the gas-phase reaction Zr(NMe2)(OiPr)3 → Zr(OiPr)3 + NMe2 was studied in PBE0-D3(BJ), where its reactant Zr-N distance to the leaving group equals 2.043 Å, its total WMBO to the leaving ligand equals 0.94, its relaxed force constant of the cleaved bond, before cleavage equals 290 N/m, its Bader charge of the leaving ligand in the reactant equals -0.59 e and its electronic dissociation energy to unrelaxed fragments equals 384 kJ mol⁻¹. the gas-phase dissociative electron attachment e⁻ + SeH(OEt) → Se(OEt)⁻ + H was studied in r²SCAN-D4//ωB97X-D3(BJ) (remark: not checked against measurements), where its thermochemical reaction threshold ΔE(0 K) equals 1.13 eV. Within r2SCAN, a Ga atom (bonded to 5 O; 2.66 Å from the defect) at interstitial H (charge -1; as a hydroxyl; nearest metals Ga at 2.5 Å, In at 2.6 Å, Ga at 2.7 Å, In at 2.7 Å and In at 3.5 Å) in amorphous InGaO_x (In/Ga = 1/2) (remark: such values missed their lab check; a learned potential made the glass; metals trap two of the electrons, and in HSE06 such forms are almost never as stable as charge +1; includes a lasting rearrangement of the glass) is found to have a ⁷¹Ga NMR quadrupolar coupling parameter C_Q of 12.7 MHz and a quadrupolar asymmetry of 0.80. gaseous GaMe2I (name: iododimethylgallium) was studied in B2GP-PLYP-D3(BJ)//ωB97X-D3(BJ) (remark: not checked against measurements), where its IE_ad equals 8.71 eV and its AEA equals 0.60 eV. the surface reaction MoO(CH3)F3* + H* ⟶ MoOF3* + CH4* on the Mo(110) slab was studied in optB88-vdW//rev-vdW-DF2 (remark: this method puts whole depositions too far uphill), where its reaction energy with each species adsorbed separately equals 0.02 eV. Within a collision-limit estimate on r²SCAN-D4//PBE0-D3(BJ), the gas-phase reaction SiPhCl3 → SiCl3 + Ph (remark: not checked against measurements) is found to have a maximum possible log10 k∞ at 200 °C, k∞ in s⁻¹ of -23.8, a maximum possible log10 k∞ at 300 °C, k∞ in s⁻¹ of -16.2 and a maximum possible log10 k∞ at 400 °C, k∞ in s⁻¹ of -11.0. The reaction MoO2Cl2 → MoO2Cl* + Cl* at a full inhibitor layer of pyridine (bound by pyridine → C5H4N* + ½ H2; 4.7 per nm²) on W(110) (clean surface) (1.48 nm² cell, gas at 10 Pa) was studied in transition-state theory on optB88-vdW//r²SCAN+rVV10 (remark: not checked against measurements; from a constrained structure, not a true saddle; other bonds change too; the adsorbed precursor is ionized, so this holds only at about one per cell; the inhibitors move aside, over an unknown barrier; the top may be a constrained point on the way into the layer; with estimated vibrations), where its log10(net TOF / s⁻¹) at 250 °C, without competing reactions equals -3.1, its log10(net TOF / s⁻¹) at 400 °C, without competing reactions equals -3.3 and its log10(net TOF / s⁻¹) at 550 °C, without competing reactions equals -5.2. Within ωB97M-V without VV10//ωB97X-D3(BJ), gaseous SiF2(OH)2 (name: difluorodihydroxysilane) (remark: not checked against measurements) is found to have an α_iso (static, electronic) of 4.61 Å³. Within r²SCAN+rVV10, a shorted capacitor of polar (Pca21) ZrO2 (001) between Ru(0001) electrodes (8 cation planes thick, hcp Ru strained to fit the film, abrupt single-domain model, polarization counted from cubic fluorite) (remark: this method missed its lab check; the electrode is strained by up to 5.5%; includes any change in the interface's bonding) is found to have an electron barrier with polarization pointing away from the electrode minus that with it pointing toward the electrode of -0.19 eV, a thick-film-scaled change in the interfacial barrier E_C − E_F on ferroelectric switching (P away from minus toward the electrode) of -0.18 eV and an effective interfacial screening length of -0.014 Å. Sb(Cd) in cadmoselite (cadmium selenide) (in the growth that favours it most, with chemical potentials relative to the elements of 0 eV for Sb and -0.97 eV for Cd) was studied in r²SCAN+rVV10 with HSE06 band edges (remark: the defect may not keep this charge in a larger cell; an unsure finite-size correction; not checked against measurements), where its E_f(q = +3, E_F = E_VBM) equals 0.07 eV. Within rev-vdW-DF2, the reaction cyclo[CCHCH(O)CHCHCH]* → CHCCHCHCHCHO* on Ru(0001) (remark: this method missed its lab check) is found to have an E_a from the adsorbed reactant of 0.85 eV. aqueous [RhCl(H2O)5]²⁺ (octahedral, singlet) was studied in B3LYP-D4/C-PCM with no outer waters, where its largest harmonic wavenumber equals 3774 cm⁻¹. Within r²SCAN+rVV10//rev-vdW-DF2, solid Co(acac)3 (molecular crystal, space group P21/c, 4 formula units per primitive cell) (remark: the same calculation in rev-vdW-DF2 missed its lab check on differences between like compounds; melting and decomposition are ignored) is found to have a log10(p_vap/Pa) at 25 °C of -6.4, a log10(p_vap/Pa) at 100 °C of -1.3, a log10(p_vap/Pa) at 150 °C of 1.1, a log10(p_vap/Pa) at 200 °C of 3.0 and a temperature for a sublimation pressure of 1 Torr of 449 K. orthorhombic copper(II) sulfide (Cmcm) (r2SCAN structure, axes a < b < c) was studied in PBEsol, where its areal ballistic conductance for transport normal to the (001) plane equals 0.140 ×10¹⁵ S/m², its areal ballistic conductance for transport normal to the (100) plane equals 0.427 ×10¹⁵ S/m², its areal ballistic conductance for transport normal to the (010) plane equals 0.419 ×10¹⁵ S/m², its areal ballistic conductance for transport normal to the (110) plane equals 0.420 ×10¹⁵ S/m², its areal ballistic conductance for transport normal to the (101) plane equals 0.417 ×10¹⁵ S/m² and its areal ballistic conductance for transport normal to the (011) plane equals 0.392 ×10¹⁵ S/m². polar orthorhombic (Pca21) ZrO2 with Gd on 6.25% of the cation sites and compensating vacancies on 1.56% of the O sites (stress-free, one quasi-random Zr30Gd2O63 cell, single domain, axis 1 the long one and 3 along the polarization as counted from fluorite) was studied in HSE06 (remark: not checked against measurements), where its elastic stiffness C11 equals 336 GPa, its elastic stiffness C22 equals 391 GPa, its elastic stiffness C33 equals 396 GPa, its elastic stiffness C23 equals 134 GPa, its elastic stiffness C13 equals 106 GPa and its elastic stiffness C12 equals 135 GPa. Within r²SCAN-D4//PBE0-D3(BJ), the gas-phase reaction SiMe3(StBu) → SiMe3(SH) + Me2C=CH2 (remark: not checked against measurements) is found to have a ΔH_rxn at 298 K of 65.3 kJ mol⁻¹. the gas-phase reaction Ge(iPr)Cl3 → GeHCl3 + propene was studied in transition-state theory on r²SCAN-D4//PBE0-D3(BJ) (remark: not checked against measurements), where its log10(k∞/s⁻¹) at 200 °C equals -24.9, its log10(k∞/s⁻¹) at 300 °C equals -18.3 and its log10(k∞/s⁻¹) at 400 °C equals -13.5. Sn(NMe2)4 adsorbed on bare anatase TiO2(101) (coverage 0.52 per nm², intact) was studied in HSE06-D3//r²SCAN+rVV10 (remark: not checked against measurements), where its adsorbate binding energy E_b (more negative = stronger binding) equals -2.62 eV. Within transition-state theory on ωB97M-V//r²SCAN+rVV10, the reaction Ru(PhEt)(Et-chd·H)* + H2 → RuH(PhEt)* + Et-chd·H2 on OH-terminated amorphous SiO2 (4.1 groups/nm²) bearing O-Ru(PhEt)(Et-chd·H)* formed from Ru(PhEt)(Et-chd) and O-H* (1.45 nm² cell, gas at 10 Pa) (remark: not checked against measurements; a higher saddle may lie on the way; a lower path may exist; one patch of a glass that a learned potential made; the precursor's own reaction is doubtful; the slab has a lower form) is found to have a log10(net TOF / s⁻¹) at 150 °C, without competing reactions of -4.2, a log10(net TOF / s⁻¹) at 250 °C, without competing reactions of -2.8, a log10(net TOF / s⁻¹) at 350 °C, without competing reactions of -1.8 and a log10(net TOF / s⁻¹) at 450 °C, without competing reactions of -1.0. An O atom (bonded to 1 In and 3 Zn at 1.91 to 2.13 Å) in amorphous indium gallium zinc oxide with an atomic ratio of In:Ga:Zn = 1:1:4 (defect-free, quenched sample 4) was studied in r²SCAN with semicore states (remark: such values missed their lab check; a learned potential made the glass), where its C_Q(¹⁷O) equals 3.08 MHz. oxygen vacancy in a metal-insulator-metal structure with amorphous Al2O3 and Mo(110) electrodes (5.4 Å from the electrode's outer plane at interface 1, in the amorphous Al2O3, at a site bonded to 2 Al, 8.9×10¹³ per cm²) was studied in LAK (remark: one site in one model; another charge is nearly as low; unstable Bader basins), where its electron transfer to the electrode from the defect (QTAIM/Bader), number of electrons equals 0.38. The etch step (*Si)3SiF + H2O2(g) → (*Si)2SiF(OH) + *Si(OH) (H2O2 breaking the Si-Si back bond) on Si(111), with one H on each top Si atom (1.15 nm² cell) was studied in HSE06-D3(BJ)//r²SCAN+rVV10 (remark: not checked against measurements), where its reaction energy with the separated reactants as the zero of energy equals -3.57 eV. Within r²SCAN + a Boltzmann size-effect model, Pt5AgSi (P4/mmm) ((110) top surface, current along [1-10], single crystal with fully diffuse surfaces) (remark: not checked against measurements; its bulk resistivity comes from a calculation that missed its lab check) is found to have an electrical resistivity as a 5 nm thin film at 295 K of 19.9 micro-ohm cm, an electrical resistivity as a 10 nm thin film at 295 K of 16.2 micro-ohm cm and an electrical resistivity as a 20 nm thin film at 295 K of 14.3 micro-ohm cm. A Zn atom (bonded to 4 O at 1.99 to 2.04 Å) in amorphous InZnO_x (In/Zn = 1/2) (defect-free, quenched sample 1) was studied in HSE06 on r²SCAN geometries (remark: such values missed their lab check; a learned potential made the glass), where its nuclear quadrupole coupling constant C_Q of ⁶⁷Zn equals -17.8 MHz. Within transition-state theory on ωB97M-V//r²SCAN+rVV10, the reaction O-H* + BuCN → O-(BuCN·H)* (BuCN = pentanenitrile) on amorphous Al2O3 with 7.2 OH/nm² (1.11 nm² cell, gas at 10 Pa) (remark: r2SCAN+rVV10 missed its lab check on sticking probabilities; a higher saddle may lie on the way; one patch of a glass that a learned potential made; the slab has a lower form) is found to have an activation energy of the reaction from the adsorbed state, from the local Arrhenius slope at 250 °C of 1.57 eV, a log10 of the first-order rate constant for reaction of the adsorbed species, in s⁻¹, at 250 °C of -3.5, a lg(k_rev/s⁻¹), T = 250 °C of 3.4 and a log10 of the forward turnover frequency in s⁻¹ at 250 °C, neglecting the reverse reaction of -6.4. Within PBEsol, P segregant at the Ta-terminated Rh(111)/WC-type TaN(0001) coincidence interface (one solute atom per 1.00 nm², matched at 16:13 surface cells, rotated by 13.9°, TaN strained by 1.5% and 1.5%) (remark: not checked against measurements; an idealized interface, with no sites tried inside the TaN) is found to have a segregation energy at the preferred site with respect to the substitutional position in bulk Rh (negative = exothermic) of -0.67 eV. Within dielectric-dependent range-separated hybrid r²SCAN, an adatom of Na on free-standing monolayer phosphorene (remark: depends on the cell's size; such values missed their lab check) is found to have a (0/+) charge transition level above the VBM of 1.27 eV, a (0/+) charge transition level below the CBM of 0.88 eV, an absolute (+1/0) transition level (vacuum level = 0) of -4.49 eV, a (−/0) charge transition level above the VBM of 2.00 eV, a (−/0) charge transition level below the CBM of 0.15 eV and an absolute (0/-1) transition level (vacuum level = 0) of -3.76 eV. Within RPBE on r²SCAN+rVV10 geometries, one Ga atom on free-standing monolayer h-BN with a divacancy (remark: the same calculation in r2SCAN+rVV10 missed its lab check) is found to have a binding energy at the global-minimum site with respect to the free atom, positive if bound of 5.28 eV and an energy of the lowest-energy site referenced to the adatom on the pristine sheet of -5.35 eV. Within PBEsol ΔSCF on r²SCAN+rVV10 geometries, a Ti atom (bonded to 4 N, and to N of the surface) of intact adsorbed Ti(NMe2)4 on a-Si3N4 surface at coverages of 4.3 nm⁻² for NH2 and 4.3 nm⁻² for NH (coverage 0.86 per nm²) (remark: its lab check passed, but had no case like this; one small patch, and a learned potential made the glass; the surface is metastable, as it has a lower form; partly dissociated, with a bond stretched by over 18%; its calibration, in a metal, may not carry over; a bond of the surface opens; less sure, as electrons probably drifted into a level that the hole pulls down; less sure for a transition metal in a compound) is found to have a Ti 2p3/2 binding energy (referenced to the vacuum level of the adsorbate-free surface, calibrated to one measured line) of 460.03 eV. a substitutional nitrogen impurity (N_O) in an amorphous oxide of Ga and Zn in the atomic ratio 5:1 (at an O site originally bonded to Ga at 1.82 Å, Ga at 1.84 Å, Ga at 1.95 Å) was studied in r2SCAN (remark: a learned potential made the glass; not checked against measurements, and a related check on crystals missed; a single hole may be bound too weakly; one site in one model; may include the glass's own relaxation; includes a lasting rearrangement of the glass), where its effective correlation energy U_eff equals -0.61 eV. The reaction O-H* + MoOF4 → O-MoF4(OH)* on hydroxylated m-ZrO2(-111), bridging OH coverage 4.5 nm⁻² (1.33 nm² cell) was studied in optB88-vdW//r²SCAN+rVV10 (remark: r2SCAN+rVV10 missed its lab check on barriers; other bonds change too), where its ΔE‡ relative to the separated reactants equals -1.18 eV. The reaction Si2H6(g) → Si2H5* + H* (dissociative adsorption; Si2H5 goes to the Ge atom and H to the Si atom) at the two atoms of one dimer (bare Si and bare Ge) on Si(001)-(2×1):H surface, apart from the reacting sites (2.36 nm² cell) was studied in transition-state theory on HSE06-D3(BJ)//r²SCAN+rVV10 (remark: r2SCAN+rVV10 missed its lab check on barriers), where its base-10 logarithm of the per-site rate (s⁻¹, per free site) of barrier crossing from the gas at 1 Torr and 400 °C equals 4.1, its base-10 logarithm of the per-site rate (s⁻¹, per free site) of barrier crossing from the gas at 1 Torr and 600 °C equals 3.6, its base-10 logarithm of the per-site rate (s⁻¹, per free site) of barrier crossing from the gas at 1 Torr and 800 °C equals 3.3, its base-10 logarithm of the per-site rate (s⁻¹, per free site) of barrier crossing from the gas at 1 Torr and 1000 °C equals 3.2, its log10(k/s⁻¹) from the adsorbed state at 400 °C equals 10.4 and its log10(k/s⁻¹) from the adsorbed state at 600 °C equals 10.8.